Relaxed structures from a DFT study of CH3CH2CH adsorbed on Mo/Si-terminated tetragonal MoSi2(110)

They can include metastable forms and reference structures, such as a clean host or a free molecule. Learned potentials proposed many of the starting structures, and made any amorphous part.

A slab (C3H6Mo28Si56), relaxed in rev-vdW-DF2 with the first 42 atoms held:
93
Lattice="12.0174 0 0 -6.0044 10.4182 0 0 0 25" pbc="T T F"
Si 10.746 0.245 6
Mo 8.155 0.744 6
Si 5.564 1.243 6
Si 3.021 1.733 6
Mo 0.43 2.232 6
Si 9.857 2.732 6
Si 7.314 3.222 6
Mo 4.723 3.721 6
Si 2.132 4.22 6
Si -0.411 4.71 6
Mo -3.002 5.209 6
Si 6.424 5.708 6
Si 3.881 6.198 6
Mo 1.29 6.697 6
Si -1.301 7.197 6
Si -3.844 7.686 6
Mo 5.583 8.186 6
Si 2.992 8.685 6
Si 0.449 9.175 6
Mo -2.142 9.674 6
Si -4.733 10.173 6
Mo 0 0 8.274
Si 9.426 0.499 8.274
Si 6.884 0.989 8.274
Mo 4.293 1.488 8.274
Si 1.702 1.988 8.274
Si -0.841 2.477 8.274
Mo 8.585 2.977 8.274
Si 5.994 3.476 8.274
Si 3.451 3.966 8.274
Mo 0.86 4.465 8.274
Si -1.731 4.964 8.274
Si 7.744 5.454 8.274
Mo 5.153 5.953 8.274
Si 2.562 6.452 8.274
Si 0.019 6.942 8.274
Mo -2.572 7.441 8.274
Si 6.854 7.941 8.274
Si 4.312 8.431 8.274
Mo 1.721 8.93 8.274
Si -0.871 9.429 8.274
Si -3.413 9.919 8.274
Mo 8.153 0.744 10.513
Mo 0.43 2.231 10.519
Mo -3.002 5.208 10.517
Mo 1.292 6.698 10.517
Mo 5.585 8.2 10.503
Mo -2.143 9.663 10.507
Si 10.743 0.25 10.562
Si 5.564 1.228 10.574
Si 3.017 1.721 10.571
Si 9.855 2.73 10.571
Si 7.317 3.225 10.558
Mo 4.721 3.724 10.598
Si 2.128 4.226 10.562
Si -0.413 4.708 10.572
Si 6.435 5.723 10.574
Si 3.876 6.217 10.574
Si -1.298 7.19 10.563
Si -3.848 7.686 10.561
Si 2.996 8.689 10.563
Si 0.45 9.171 10.562
Si -4.731 10.173 10.559
Mo 12.013 0.002 12.709
Mo 4.276 1.393 12.728
Mo 8.576 2.97 12.719
Mo 0.861 4.463 12.722
Mo 5.165 6.015 12.736
Mo -2.571 7.429 12.707
Mo 1.725 8.931 12.714
Si 9.405 0.499 12.813
Si 6.912 0.967 12.824
Si 1.667 1.976 12.818
Si -0.829 2.478 12.824
Si -1.756 4.954 12.83
Si 7.778 5.449 12.835
Si 2.526 6.458 12.834
Si 0.045 6.939 12.821
Si 6.832 7.944 12.809
Si 4.334 8.429 12.804
Si -0.885 9.398 12.795
Si -3.409 9.882 12.798
Si 6.023 3.434 12.869
Si 3.399 3.935 12.886
C 4.799 4.127 14.221
H 5.025 5.259 14.528
H 4.788 1.442 14.877
H 3.137 2.03 15.392
C 4.212 2.071 15.612
C 4.737 3.504 15.623
H 5.747 3.533 16.072
H 4.09 4.118 16.274
H 4.378 1.557 16.57

A slab (C3H6Mo28Si56), relaxed in rev-vdW-DF2 with the first 42 atoms held:
93
Lattice="12.0174 0 0 -6.0044 10.4182 0 0 0 25" pbc="T T F"
Si 10.746 0.245 6
Mo 8.155 0.744 6
Si 5.564 1.243 6
Si 3.021 1.733 6
Mo 0.43 2.232 6
Si 9.857 2.732 6
Si 7.314 3.222 6
Mo 4.723 3.721 6
Si 2.132 4.22 6
Si -0.411 4.71 6
Mo -3.002 5.209 6
Si 6.424 5.708 6
Si 3.881 6.198 6
Mo 1.29 6.697 6
Si -1.301 7.197 6
Si -3.844 7.686 6
Mo 5.583 8.186 6
Si 2.992 8.685 6
Si 0.449 9.175 6
Mo -2.142 9.674 6
Si -4.733 10.173 6
Mo 0 0 8.274
Si 9.426 0.499 8.274
Si 6.884 0.989 8.274
Mo 4.293 1.488 8.274
Si 1.702 1.988 8.274
Si -0.841 2.477 8.274
Mo 8.585 2.977 8.274
Si 5.994 3.476 8.274
Si 3.451 3.966 8.274
Mo 0.86 4.465 8.274
Si -1.731 4.964 8.274
Si 7.744 5.454 8.274
Mo 5.153 5.953 8.274
Si 2.562 6.452 8.274
Si 0.019 6.942 8.274
Mo -2.572 7.441 8.274
Si 6.854 7.941 8.274
Si 4.312 8.431 8.274
Mo 1.721 8.93 8.274
Si -0.871 9.429 8.274
Si -3.413 9.919 8.274
Mo 8.153 0.743 10.52
Mo 4.721 3.722 10.521
Mo -2.999 5.209 10.515
Mo 1.292 6.71 10.5
Mo 5.581 8.174 10.506
Mo -2.142 9.672 10.517
Si 10.734 0.23 10.576
Si 5.567 1.244 10.573
Si 3.027 1.726 10.555
Mo 0.429 2.224 10.589
Si 9.85 2.728 10.555
Si 7.313 3.223 10.572
Si 2.136 4.231 10.572
Si -0.411 4.723 10.571
Si 6.426 5.703 10.564
Si 3.879 6.197 10.559
Si -1.301 7.199 10.56
Si -3.847 7.682 10.565
Si 2.995 8.683 10.564
Si 0.447 9.178 10.565
Si -4.727 10.153 10.574
Mo 4.291 1.489 12.719
Mo 8.591 2.983 12.719
Mo 0.876 4.543 12.714
Mo 5.155 5.954 12.71
Mo -2.574 7.439 12.714
Mo 1.718 8.932 12.712
Mo 6.004 10.371 12.74
Si 9.391 0.502 12.841
Si 6.911 0.995 12.835
Si 1.76 2.011 12.849
Si 5.973 3.476 12.827
Si 3.474 3.981 12.842
Si -1.749 4.982 12.836
Si 7.769 5.454 12.815
Si 2.554 6.473 12.795
Si 0.033 6.96 12.79
Si 6.829 7.947 12.81
Si 4.338 8.432 12.811
Si -0.898 9.434 12.823
Si -3.376 9.911 12.836
Si -0.885 2.525 12.855
C 0.364 1.885 14.191
H 0.134 0.753 14.522
H 0.702 3.613 15.447
C 0.519 2.529 15.579
H 2.618 2.033 15.88
H -0.438 2.448 16.128
C 1.652 1.91 16.395
H 1.486 0.83 16.539
H 1.729 2.378 17.387

A slab (C3H6Mo28Si56), relaxed in rev-vdW-DF2 with the first 42 atoms held:
93
Lattice="12.0174 0 0 -6.0044 10.4182 0 0 0 25" pbc="T T F"
Si 10.746 0.245 6
Mo 8.155 0.744 6
Si 5.564 1.243 6
Si 3.021 1.733 6
Mo 0.43 2.232 6
Si 9.857 2.732 6
Si 7.314 3.222 6
Mo 4.723 3.721 6
Si 2.132 4.22 6
Si -0.411 4.71 6
Mo -3.002 5.209 6
Si 6.424 5.708 6
Si 3.881 6.198 6
Mo 1.29 6.697 6
Si -1.301 7.197 6
Si -3.844 7.686 6
Mo 5.583 8.186 6
Si 2.992 8.685 6
Si 0.449 9.175 6
Mo -2.142 9.674 6
Si -4.733 10.173 6
Mo 0 0 8.274
Si 9.426 0.499 8.274
Si 6.884 0.989 8.274
Mo 4.293 1.488 8.274
Si 1.702 1.988 8.274
Si -0.841 2.477 8.274
Mo 8.585 2.977 8.274
Si 5.994 3.476 8.274
Si 3.451 3.966 8.274
Mo 0.86 4.465 8.274
Si -1.731 4.964 8.274
Si 7.744 5.454 8.274
Mo 5.153 5.953 8.274
Si 2.562 6.452 8.274
Si 0.019 6.942 8.274
Mo -2.572 7.441 8.274
Si 6.854 7.941 8.274
Si 4.312 8.431 8.274
Mo 1.721 8.93 8.274
Si -0.871 9.429 8.274
Si -3.413 9.919 8.274
Mo 8.153 0.732 10.506
Mo 0.43 2.231 10.517
Mo 4.721 3.72 10.52
Mo 1.288 6.698 10.521
Mo 5.586 8.185 10.515
Mo -2.14 9.686 10.5
Si 10.742 0.24 10.565
Si 5.567 1.241 10.564
Si 3.019 1.736 10.565
Si 9.863 2.712 10.574
Si 7.302 3.207 10.575
Si 2.134 4.221 10.573
Si -0.406 4.703 10.555
Mo 9.014 5.2 10.589
Si 6.418 5.704 10.555
Si 3.881 6.2 10.572
Si -1.296 7.207 10.572
Si -3.843 7.699 10.571
Si 2.994 8.679 10.564
Si 0.446 9.174 10.559
Si -4.733 10.175 10.56
Mo 4.29 1.49 12.712
Mo 8.576 2.929 12.74
Mo 0.858 4.465 12.719
Mo 5.158 5.959 12.719
Mo -2.556 7.519 12.714
Mo 1.722 8.93 12.71
Mo 6.011 10.416 12.714
Si 9.401 0.505 12.81
Si 6.91 0.99 12.811
Si 1.674 1.992 12.823
Si -0.804 2.469 12.836
Si 5.959 3.479 12.84
Si 3.479 3.971 12.835
Si 2.541 6.452 12.827
Si 0.042 6.957 12.842
Si 6.836 7.958 12.836
Si 4.336 8.43 12.814
Si -0.879 9.449 12.795
Si -3.4 9.936 12.79
Si -1.674 4.987 12.851
Si 7.7 5.501 12.855
C 8.946 4.859 14.193
H 8.715 3.726 14.521
H -2.733 6.583 15.454
C -2.923 5.499 15.583
H -0.827 4.996 15.898
H 8.135 5.422 16.125
C -1.798 4.873 16.404
H -1.967 3.792 16.54
H -1.729 5.334 17.4

A slab (C3H6Mo28Si56), relaxed in rev-vdW-DF2 with the first 42 atoms held:
93
Lattice="12.0174 0 0 -6.0044 10.4182 0 0 0 25" pbc="T T F"
Si 10.746 0.245 6
Mo 8.155 0.744 6
Si 5.564 1.243 6
Si 3.021 1.733 6
Mo 0.43 2.232 6
Si 9.857 2.732 6
Si 7.314 3.222 6
Mo 4.723 3.721 6
Si 2.132 4.22 6
Si -0.411 4.71 6
Mo -3.002 5.209 6
Si 6.424 5.708 6
Si 3.881 6.198 6
Mo 1.29 6.697 6
Si -1.301 7.197 6
Si -3.844 7.686 6
Mo 5.583 8.186 6
Si 2.992 8.685 6
Si 0.449 9.175 6
Mo -2.142 9.674 6
Si -4.733 10.173 6
Mo 0 0 8.274
Si 9.426 0.499 8.274
Si 6.884 0.989 8.274
Mo 4.293 1.488 8.274
Si 1.702 1.988 8.274
Si -0.841 2.477 8.274
Mo 8.585 2.977 8.274
Si 5.994 3.476 8.274
Si 3.451 3.966 8.274
Mo 0.86 4.465 8.274
Si -1.731 4.964 8.274
Si 7.744 5.454 8.274
Mo 5.153 5.953 8.274
Si 2.562 6.452 8.274
Si 0.019 6.942 8.274
Mo -2.572 7.441 8.274
Si 6.854 7.941 8.274
Si 4.312 8.431 8.274
Mo 1.721 8.93 8.274
Si -0.871 9.429 8.274
Si -3.413 9.919 8.274
Mo 8.159 0.743 10.524
Si 3.035 1.732 10.537
Mo 4.725 3.718 10.514
Mo -3.007 5.216 10.509
Mo 1.289 6.705 10.511
Mo 5.586 8.189 10.518
Mo -2.137 9.672 10.505
Si 10.747 0.25 10.581
Si 5.574 1.239 10.564
Mo 0.424 2.244 10.552
Si 9.859 2.741 10.58
Si 7.307 3.224 10.566
Si 2.133 4.231 10.592
Si -0.401 4.711 10.594
Si 6.422 5.706 10.568
Si 3.88 6.2 10.561
Si -1.295 7.196 10.563
Si -3.846 7.689 10.563
Si 2.998 8.685 10.572
Si 0.453 9.176 10.569
Si -4.728 10.167 10.562
Mo 4.298 1.467 12.706
Si 1.766 1.956 12.71
Mo 8.573 2.991 12.709
Mo 5.138 5.947 12.715
Mo -2.574 7.443 12.708
Mo 1.725 8.915 12.722
Mo -5.98 10.393 12.734
Si 9.392 0.494 12.84
Si 6.913 0.986 12.829
Si 5.953 3.463 12.846
Si 3.483 3.953 12.839
Mo 0.857 4.455 12.807
Si -1.785 4.966 12.779
Si 7.754 5.459 12.824
Si 2.522 6.427 12.802
Si 0.034 6.949 12.824
Si 6.83 7.908 12.819
Si 4.347 8.422 12.825
Si -0.896 9.417 12.813
Si -3.384 9.899 12.806
Si -0.919 2.381 13.018
C -0.046 3.174 14.493
H 0.358 0.271 14.881
H -0.786 3.827 14.996
H 1.787 2.253 15.314
C 0.708 2.341 15.543
C 0.145 0.937 15.768
H 11.075 0.943 15.929
H 0.667 2.888 16.502
H 0.634 0.42 16.609

A slab (C3H6Mo28Si56), relaxed in rev-vdW-DF2 with the first 42 atoms held:
93
Lattice="12.0174 0 0 -6.0044 10.4182 0 0 0 25" pbc="T T F"
Si 10.746 0.245 6
Mo 8.155 0.744 6
Si 5.564 1.243 6
Si 3.021 1.733 6
Mo 0.43 2.232 6
Si 9.857 2.732 6
Si 7.314 3.222 6
Mo 4.723 3.721 6
Si 2.132 4.22 6
Si -0.411 4.71 6
Mo -3.002 5.209 6
Si 6.424 5.708 6
Si 3.881 6.198 6
Mo 1.29 6.697 6
Si -1.301 7.197 6
Si -3.844 7.686 6
Mo 5.583 8.186 6
Si 2.992 8.685 6
Si 0.449 9.175 6
Mo -2.142 9.674 6
Si -4.733 10.173 6
Mo 0 0 8.274
Si 9.426 0.499 8.274
Si 6.884 0.989 8.274
Mo 4.293 1.488 8.274
Si 1.702 1.988 8.274
Si -0.841 2.477 8.274
Mo 8.585 2.977 8.274
Si 5.994 3.476 8.274
Si 3.451 3.966 8.274
Mo 0.86 4.465 8.274
Si -1.731 4.964 8.274
Si 7.744 5.454 8.274
Mo 5.153 5.953 8.274
Si 2.562 6.452 8.274
Si 0.019 6.942 8.274
Mo -2.572 7.441 8.274
Si 6.854 7.941 8.274
Si 4.312 8.431 8.274
Mo 1.721 8.93 8.274
Si -0.871 9.429 8.274
Si -3.413 9.919 8.274
Mo 8.154 0.744 10.506
Mo 0.43 2.231 10.523
Mo 4.721 3.723 10.507
Mo -2.995 5.216 10.549
Mo 1.282 6.698 10.548
Mo 5.585 8.182 10.509
Mo -2.143 9.674 10.522
Si 10.746 0.236 10.563
Si 5.561 1.254 10.564
Si 3.017 1.732 10.564
Si 9.853 2.713 10.562
Si 7.306 3.217 10.56
Si 2.144 4.214 10.562
Si -0.413 4.705 10.591
Si 6.427 5.705 10.572
Si 3.874 6.202 10.576
Si -1.304 7.201 10.578
Si -3.852 7.694 10.57
Si 2.999 8.689 10.56
Si 0.453 9.195 10.559
Si -4.73 10.174 10.56
Mo 4.278 1.501 12.716
Mo 8.55 2.949 12.711
Mo 0.841 4.443 12.749
Mo 5.149 5.949 12.709
Mo -2.568 7.466 12.741
Mo 1.753 8.96 12.712
Mo -5.994 10.406 12.71
Si 9.425 0.524 12.811
Si 6.886 0.97 12.811
Si 1.683 2.008 12.826
Si 5.96 3.491 12.818
Si 3.457 3.969 12.815
Si -1.829 4.766 12.8
Si 0.096 7.165 12.777
Si 6.826 7.939 12.823
Si 4.337 8.413 12.816
Si -0.896 9.484 12.842
Si -3.405 9.903 12.813
Si -0.817 2.43 12.852
Si 7.741 5.442 12.868
Si 2.56 6.469 12.886
C -0.746 5.881 13.922
H 0.103 5.173 14.428
H -2.304 7.123 14.899
C -1.396 6.501 15.178
H -0.703 7.231 15.632
H -2.602 4.786 15.766
C -1.854 5.468 16.2
H -0.995 4.862 16.528
H -2.293 5.955 17.082
